First-principles data

With rev-vdW-DF2, we obtain for the transition state for S penetration into the Rh(100) surface (1.7 S atoms/nm², between the most stable surface site and the most stable site 2.15–4.3 Å below the surface) (remark: the saddle leads to a state with a displaced host atom) a height of S above the clean surface's top atoms of -1.59 Å, a distance from S to the nearest Rh of 2.24 Å and a Bader charge of S of -0.21 e.
With DFT-LDA, we obtain for Pca21-phase ZrO2 doped with 3.12% La and 3.12% Sc (cation-site basis) and containing 1.56% compensating O vacancies (O-site basis) (zero stress, single Zr30LaScO63 SQS, homogeneous polarization switching via the tetragonal phase) (remark: the same calculation in r2SCAN+rVV10 missed its lab check; real films switch at far lower fields) an intrinsic coercive field from the path's steepest slope (forward) of 8.2 MV/cm and an intrinsic coercive field from the path's steepest slope (backward) of 6.8 MV/cm.
With RPBE//rev-vdW-DF2, we obtain for the reaction SiH4* → SiH3* + H* on Ru/Si-terminated CsCl-type RuSi(110) precovered with 14.4 Si per nm² (0.97 nm² cell) (remark: the surface itself rearranges; it binds differently on the clean surface) an energy of the transition state less that on the clean surface, both relative to the gas of 1.65 eV.
Calculations on O3 on C2H5-precovered Ru(10-15) (5.9 C2H5/nm²) (1.35 nm² surface supercell) with RPBE//rev-vdW-DF2 (remark: the same calculation in rev-vdW-DF2 missed its lab check on clean surfaces; includes a transfer of charge that depends on the cell, and is probably overstated; an adsorbed state may be short-lived; only a state on top of the layer, and a chemisorbed one may have been missed; it may split as it lands; the layer has a lower arrangement that the search missed; the search may have missed a lower arrangement of the layer) yield an adsorption energy (negative if bound) of -0.15 eV.
With HISS, we obtain for an O vacancy with added H and Cl near the interface of SiO2 on Si(001) (model 2) (0.8 angstroms inside the silicon from interface 1) (remark: one site in one model; not checked against measurements) a binding energy (positive if bound) relative to a free H atom and a free Cl atom (charge 0 before and after) of 4.57 eV, a binding energy (positive if bound) relative to a free H atom and a free Cl atom (Fermi level at the VBM of Si) of 4.57 eV, a binding energy (positive if bound) relative to a free H atom and a free Cl atom (Fermi level at mid-gap of Si) of 4.57 eV and a binding energy (positive if bound) relative to a free H atom and a free Cl atom (Fermi level at the CBM of Si) of 4.57 eV.
With HSE06 on r2SCAN geometries, we obtain for B-substituted InGaZnO4 (R3m, 25% of the Zn sublattice, 3.1×10²¹ cm⁻³) (crystalline, Ga and Zn in distinct layers, ordered neutral dopants, lattice constants fixed at pristine r2SCAN values, dopant site symmetry m, SOC neglected) (remark: not checked against measurements; the host is distorted throughout the cell; another form is close in energy, and other methods may prefer it) a Fermi level above the conduction band edge (undoped host with as many electrons in jellium) of 2.116 eV.
With r2SCAN + a Boltzmann size-effect model, we obtain for orthorhombic Lu2Ni2In in Cmmm (top-surface normal (001), J in the surface plane, J ⊥ [100], single crystal, p = 0, b > a setting) (remark: not checked against measurements; its bulk resistivity comes from a calculation that missed its lab check) a thin-film resistivity at 295 K (5 nm thick) of 48.8 μΩ cm, a thin-film resistivity at 295 K (10 nm thick) of 42.5 μΩ cm and a thin-film resistivity at 295 K (20 nm thick) of 38.7 μΩ cm.
Calculations on an individual Pt adatom at the Zr(0001) B-step with triangular microfacets with r2SCAN+rVV10 (remark: the slab's magnetism may be an artefact) yield an energy at the step's foot relative to the terrace of -0.466 eV.
With r2SCAN-D4//ωB97X-D3(BJ), we obtain for Co(CH2CHCH2)(CO)2 + CH3CH2I → Co(CH2CHCH2)(C2H5)I(CO)2 (gas phase, oxidative addition) (remark: the same calculation in ωB97M-V missed its lab check on activation energies; backside and radical paths weren't searched) an activation enthalpy at 298 K (from separated reactants, singlet path) of 86.4 kJ/mol.
Calculations on an O atom (bonded to 2 In and 2 Zn; 3.91 Å from the defect) at an O vacancy holding one H (charge -1; as H on metal; the missing O was bonded to 1 In and 3 Zn; nearest metals Zn at 1.5 Å, Zn at 1.9 Å, In at 2.2 Å, Zn at 2.7 Å and Zn at 2.9 Å) in a-InZnO (In:Zn = 1:3) with r2SCAN meta-GGA (remark: such values missed their lab check; a learned potential made the glass; it may ionize in a larger cell; metals trap two of the electrons, and in HSE06 such forms are almost never as stable as charge +1) yield a quadrupole coupling C_Q of ¹⁷O of -2.15 MHz and a field-gradient asymmetry η of 0.24.
With r2SCAN meta-GGA, we obtain for an In atom (bonded to 5 O and 1 H; to 5 O without the defect; 2.00 Å from the defect) at an O vacancy with one H 3.9 Å away (charge -1; as H on metal; the missing O was bonded to 2 In and 1 Zn; the metals nearest to the vacant site are Ga at 1.1 Å, Zn at 1.8 Å, Zn at 2.0 Å, In at 3.3 Å and Zn at 3.4 Å) in amorphous In-Ga-Zn oxide (In:Ga:Zn = 3:1:1) (remark: not checked against measurements; a learned potential made the glass; it may ionize in a larger cell; metals trap two of the electrons, and in HSE06 such forms are almost never as stable as charge +1; without the cell's charged background, about 0.2 eV higher per unit of positive charge; with the core hole its sign may differ) an initial-state In 1s binding-energy shift (relative to its element's mean in the defect-free film) of 0.10 eV and an initial-state In 1s binding-energy shift (relative to the same atom without the defect) of 0.48 eV.
With r2SCAN+rVV10, we obtain for (Ba, Ta) co-doped monoclinic ZrO2 (P21/c) with 3.12% Ba and 6.25% Ta on the cation sites (fully relaxed Zr29Ta2BaO64 supercell, one special quasi-random structure) (remark: not checked against measurements) an energy relative to the polar Pca21 phase of -27.2 meV per formula unit.
Calculations on Al substituting for Hf at the (101) twin boundary in monoclinic HfO2 (charge -1, one solute atom per 0.82 nm²) with r2SCAN meta-GGA (remark: not checked against measurements; no finite-size charge correction) yield a segregation energy from a substitutional site in bulk HfO2 (negative if bound) (most stable site) of -0.60 eV.
With r2SCAN+rVV10, we obtain for zinc blende GaN with Li on 12.5% of the cation sites and Hf on 25% of the cation sites (stress-free, one quasi-random Ga30Hf12Li6N48 cell) a mean Bader charge of Ga of 1.62 e, a mean Bader charge of Li of 0.88 e, a mean Bader charge of Hf of 2.30 e and a mean Bader charge of N of -1.70 e.
Calculations on Ca diffusing by the vacancy mechanism in orthorhombic Mo2C in Pbcn (Mo-site substitution plus Mo vacancy, a < c < b cell convention, element-rich limits at the elemental phases or spontaneous vacancy onset, ignoring other compounds) with optB86b-vdW on r2SCAN geometries (remark: the same calculation in r2SCAN missed its lab check; diffusion in real samples may be far faster) yield an activation energy of diffusion with equilibrium vacancies (Mo-rich) of 5.21 eV and an activation energy of diffusion with equilibrium vacancies (C-rich) of 4.93 eV.
Calculations on the reaction Hf(CH3O)(MeCp)2(CH3)(NH2)* → Hf(CH3O)(MeCp)2(CH3)* + NH2* on Hf/N-terminated HfN(100) with optB88-vdW//rev-vdW-DF2 (remark: the same calculation in rev-vdW-DF2 missed its lab check) yield an activation barrier from the adsorbed reactant of 1.09 eV.
With r2SCAN ΔSCF on HSE06 geometries, we obtain for an added F atom (bonded to 1 C at 1.48 Å and 1 Al at 2.15 Å with an angle of 112°; 0.4 Å into the amorphous Al2O3 from the interface at the C face (000-1) of 4H-SiC) at a C dangling bond (backed by three Si) with added F (charge 0; 0.4 Å into the 4H-SiC from the interface at the C face (000-1) of 4H-SiC) in a stack of Al2O3 on 4H-SiC(0001) (remark: atoms' shifts narrowly missed their lab check; one small model of the interface; includes a wider rearrangement of the stack) a core-level F 1s binding energy (from the valence band maximum of 4H-SiC, calibrated to one measured line) of 685.77 eV.
With r2SCAN+rVV10, we obtain for a single Hf adatom on the Ir(100) surface an energy change on exchange with a surface atom of 0.145 eV.
Calculations on a polar o-phase (Pca21) HfO2 (111) film with 6 layers of metal ions and vacuum on both sides (polar axis c, with 1 × (OH⁻ added on the positive face and H⁺ added on the negative face), doped with 1 Al for Hf and 1 interstitial H per 45 Å² cell, dopants in the outermost cation layer at the polarization's positive face) with PBEsol on r2SCAN+rVV10 geometries (remark: not checked against measurements; sensitive to the arrangement of H) yield a change on doping in the vacuum-level step (polarization's positive face minus polarization's negative face) of 0.09 eV.
Calculations on ZnTe (F-43m) at a substitutional Li doping level of 2.8×10²⁰ cm⁻³ (Zn-site dopant fraction x = 1.56%) (periodically repeated neutral impurity, at the pure host's r2SCAN+rVV10 lattice constants, SOC not included) with TASK on r2SCAN geometries (remark: not checked against measurements) yield a Fermi level below the valence band edge (undoped host with as many holes in jellium) of 0.104 eV.
With transition-state theory on HSE06-D3(BJ)//r2SCAN+rVV10, we obtain for the reaction WF5* → WF4* + F* (further dissociation; following WF6 → WF5* + F*; the grafted W is bonded to three N of the surface) on uncovered β-Si3N4(0001) (surface cell area 1.50 nm²) (remark: not checked against measurements; the starting surface has a lower form) a log10 of the rate constant of crossing the barrier in s⁻¹ (100 °C) of 2.7, a log10 of the rate constant of crossing the barrier in s⁻¹ (200 °C) of 4.8, a log10 of the rate constant of crossing the barrier in s⁻¹ (300 °C) of 6.2 and a log10 of the rate constant of crossing the barrier in s⁻¹ (400 °C) of 7.2.
With r2SCAN meta-GGA, we obtain for Al3Sc(111)/SiO2(0001) coincidence interface (α-quartz, O-terminated), Ti on Sc site (0.87 nm² of interface per solute atom, surface cell ratio 3:4, relative rotation 30°, residual SiO2 strain 1.7% / 1.7%) (remark: not checked against measurements; an idealized interface, with no sites tried inside the SiO2; the partner has distorted; a lower structure may exist; the conductor would break within itself first; the fracture surfaces are metastable; the bare oxygen-rich face may have a lower form) a free-surface segregation energy from a substitutional site in bulk Al3Sc (negative if bound) (solute on the Al3Sc fracture surface) of -0.03 eV.
Calculations on the tetragonal polymorph of ZrO2 (P42/nmc) with 3.12% of its cation sites taken by Mg and 3.12% by W (fully relaxed Zr30MgWO64 supercell, one special quasi-random structure) with HSE06 on r2SCAN+rVV10 geometries (remark: not checked against measurements) yield a highest filled level relative to the polar Pca21 phase's (aligned at the anions) of -0.20 eV and a lowest empty level relative to the polar Pca21 phase's (aligned at the anions) of 0.39 eV.
With ωB97M-V//ωB97X-D3(BJ), we obtain for the gas-phase ligand exchange MoO2I2 + Al(N(CH3)2)3 → MoO2(N(CH3)2)I + Al(N(CH3)2)2I (remark: not checked against measurements) a reaction enthalpy at 298 K of -63.0 kJ/mol, a Gibbs energy of reaction at 100 °C and 1 bar of -70.2 kJ/mol, a Gibbs energy of reaction at 200 °C and 1 bar of -72.0 kJ/mol, a Gibbs energy of reaction at 300 °C and 1 bar of -73.7 kJ/mol and a Gibbs energy of reaction at 400 °C and 1 bar of -75.5 kJ/mol.